DFT results

## hexagonal Al2SbAs (space group P-6m2), 1/1 superlattice
r2SCAN meta-GGA results
remark: doubtful
lattice parameter c: 6.544 Å